Simulation summary

N2 on aminated monoclinic-phase HfO2(001), 3.8 μ₂-NH2 and 3.8 μ₂-OH per nm², associative (non-dissociative) adsorption at 0.95 nm⁻²
functional: r2SCAN+rVV10
remark: the surface is metastable, as it has a lower form
shortest bond from adsorbate N to surface Hf: 2.71 Å
largest change in N-N bond length on adsorption: 0.001 Å